Task: estimate the transition-state theory with Eckart tunneling on r²SCAN-D4//ωB97X-D3(BJ) result for gas-phase silyl group transfer between Al(CH<sub>3</sub>)<sub>3</sub> and Si<sub>2</sub>Cl<sub>6</sub> producing Al(SiCl<sub>3</sub>)(CH<sub>3</sub>)<sub>2</sub> and SiCl<sub>3</sub>CH<sub>3</sub> (remark: not checked against measurements).
Answer: log10 of the rate constant in cm³ molecule⁻¹ s⁻¹ (100 °C, high-pressure limit) -28.7, log10 of the rate constant in cm³ molecule⁻¹ s⁻¹ (200 °C, high-pressure limit) -25.9, log10 of the rate constant in cm³ molecule⁻¹ s⁻¹ (300 °C, high-pressure limit) -24.0 and log10 of the rate constant in cm³ molecule⁻¹ s⁻¹ (400 °C, high-pressure limit) -22.7

Q: What does RPBE give for a single Pt adatom atop a coherently strained Cu monolayer on Pt(111) (remark: the same calculation in r2SCAN+rVV10 missed its lab check on metal adatoms; the added element's arrangement is assumed)?
A: The adsorption energy from the free atom (negative if bound) is -4.050 eV.

Task: estimate the B2GP-PLYP-D3(BJ)//ωB97X-D3(BJ) result for the gas-phase dissociative ionization e⁻ + RhCp(vtms) → Rh(vtms) + Cp⁺ + 2 e⁻ (vtms: vinyltrimethylsilane) (remark: not checked against measurements).
Answer: thermochemical threshold energy at 0 K 12.09 eV

Q: What does RPBE//rev-vdW-DF2 give for hydrogen atom adsorbed on Al/Ni-terminated NiAl (110) with a prior H coverage of 12.8 per nm² (supercell area of 0.94 nm²) (remark: the same calculation in rev-vdW-DF2 missed its lab check on clean surfaces)?
A: The formation energy (against H2(g)) is 0.10 eV and the change in adsorption energy from the clean surface (positive if weaker) is 0.28 eV.

Task: estimate the RPBE-D3//r²SCAN+rVV10 result for pyridine adsorbed on AlN(10-10), with one F on each top Al and one H on each top N (adsorbed as the whole molecule, 1.08 per square nanometre) (remark: not checked against measurements).
Answer: adsorption energy (negative if bound) -0.64 eV

Task: estimate the rev-vdW-DF2 result for RuH<sub>2</sub>(PF<sub>3</sub>)<sub>4</sub> on C<sub>2</sub>H<sub>5</sub>-covered, Al-terminated RuAl(100) (C<sub>2</sub>H<sub>5</sub> coverage 4.3 nm⁻²) (supercell area of 1.61 nm²) (remark: an adsorbed state may be short-lived; only a state on top of the layer, and a chemisorbed one may have been missed).
Answer: longest Ru-P bond length within the adsorbate 2.26 Å, longest F-P bond length within the adsorbate 1.58 Å and Ru-H bond length within the adsorbate 1.65 Å

Task: estimate the r²SCAN+rVV10//rev-vdW-DF2 result for Al(CH3)3 adsorbed on Mo(321) precovered with 3.6 N(CH3)2 per nm² (1.11 nm² cell) (remark: a rough estimate, and no saddle).
Answer: energy to press the molecule through the layer, relative to the gas 0.27 eV

Q: What does HSE06 on r²SCAN geometries give for a Zn atom (with a share of the trapped electrons; neighbours O at 1.96, 2.01 and 2.04 Å; nearest metal In at 2.61 Å; 1.57 Å from the defect) at an O vacancy (charge 0; the missing O was bonded to 1 In and 3 Zn; nearest metals Zn at 1.6 Å, In at 1.6 Å, Zn at 2.2 Å, Zn at 2.8 Å and In at 3.3 Å) in non-crystalline In-Zn oxide of metal composition In:Zn = 1:2 (remark: such values missed their lab check; a learned potential made the glass; it may ionize in a larger cell)?
A: The quadrupole coupling C_Q of ⁶⁷Zn is 14.1 MHz and the field-gradient asymmetry η is 0.68.

Task: estimate the r²SCAN molecular dynamics result for the recoil ejection of Ge from the surface of Si0.5Ge0.5(100)-(2×1), with one H on each dimer atom, then modified (H replaced by F: 4.9 per nm²) (kick along the outward normal to the Ge atom, which has 2 Ge-Si and 1 Ge-Ge bonds to the surface and lies 2.62 Å below the highest atom, 1.22 nm² cell at 0 K, one trajectory after a recoil of 7.486 eV).
Answer: gain in potential energy (at 11.8 fs) 0.66 eV, gain in potential energy (at 23.8 fs) 1.97 eV, gain in potential energy (at 38.8 fs) 3.49 eV, gain in potential energy (at 56.8 fs) 4.66 eV, gain in potential energy (at 79.3 fs) 5.24 eV and gain in potential energy (at 104.8 fs) 5.56 eV

Task: estimate the HSE06 result for Mg<sub>Si</sub>-B<sub>Si</sub> in 4H-SiC (4H polytype, charge +1, spin 1, on the quasi-cubic site of Si and the quasi-cubic site of Si, about C1 symmetry, nucleus: Si with 4 C at 1.85 to 1.88 Å, 1.85 Å from the atom with the most spin).
Answer: net spin on the atom (in its Voronoi cell) -0.003 electrons, net s spin on the atom (in its PAW sphere) -0.003 electrons, net p spin on the atom (in its PAW sphere) -0.007 electrons and net d spin on the atom (in its PAW sphere) 0.008 electrons

Q: What does r²SCAN+rVV10 give for a free-standing (001) film of 6 cation layers cut from polar orthorhombic (Pca21) ZrO2 (polar axis c, 1×2 cell, with 2 × (OH⁻ added on the positive face and H⁺ added on the negative face), doped with 1 Al for Zr and 1 F for O per 53 Å² cell, dopants in the middle layers) (remark: not checked against measurements)?
A: The mean change on doping in the bond vectors of cation layer 1 (counted from the polarization's positive face) is 0.02 Å, the mean change on doping in the bond vectors of cation layer 2 (counted from the polarization's positive face) is 0.02 Å, the mean change on doping in the bond vectors of cation layer 3 (counted from the polarization's positive face) is 0.06 Å, the mean change on doping in the bond vectors of cation layer 4 (counted from the polarization's positive face) is 0.34 Å, the mean change on doping in the bond vectors of cation layer 5 (counted from the polarization's positive face) is 0.54 Å and the mean change on doping in the bond vectors of cation layer 6 (counted from the polarization's positive face) is 0.61 Å.

Task: estimate the TASK on r²SCAN geometries result for wurtzite CdS (P63mc) with Cl on 1.39% of the S sites (2.8×10²⁰ cm⁻³) (periodic array of neutral dopants, at the undoped r2SCAN+rVV10 lattice, no spin-orbit coupling) (remark: not checked against measurements).
Answer: number of free electrons per dopant 1

Task: estimate the CCSD(T)//ωB97X-D3(BJ) result for the dissociative attachment process e + HfCl<sub>3</sub>(NCO) → Cl⁻ + HfCl<sub>2</sub>(NCO) in the gas phase (remark: not checked against measurements).
Answer: thermochemical threshold energy at 0 K 1.72 eV

Q: What does HSE06 give for Sc<sub>Mg</sub>-F<sub>O</sub> in magnesium oxide (MgO) (charge 0, spin 1, about Cs symmetry, nucleus: F with 3 Mg at 1.95 to 1.98 Å and 1 Sc at 2.34 Å, part of the defect, 2.34 Å from the atom with the most spin) (remark: the ground state is unsure; in a test radical the isotropic part was over 25% off the all-electron value)?
A: The principal ¹⁹F hyperfine value (smallest in size) is 619 MHz, the principal ¹⁹F hyperfine value (middle in size) is 670 MHz, the principal ¹⁹F hyperfine value (largest in size) is 735 MHz and the core-polarization part of the isotropic ¹⁹F hyperfine coupling is -23.3 MHz.

Q: What does rev-vdW-DF2 give for free-standing 2H-MoTe<sub>2</sub> monolayer with an adsorbed Sc atom (remark: such values missed their lab check)?
A: The transition level above valence band (+2/+1) is -0.13 eV, the transition level below conduction band (+2/+1) is 1.24 eV and the transition level relative to the vacuum level (+2/+1) is -5.21 eV.

Task: estimate the HSE06-D3(BJ)//r²SCAN+rVV10 with a ωB97M-V cluster correction result for the etch step (*Si)2(*SiI)SiI + H2O(g) → (*Si)2SiI(OH) + *SiHI (H2O breaking the Si-Si dimer bond) on iodine-passivated Si(100)-2×1 surface with one iodine atom on each dimer atom (cell area 1.18 nm²) (remark: r2SCAN+rVV10 missed its lab check on barriers; a higher saddle may lie on the way; a lower path may exist; includes the strain of a crowded layer).
Answer: activation barrier (from the adsorbed state) 2.42 eV, transition-state energy (relative to the separated reactants) 2.25 eV and reverse barrier 1.70 eV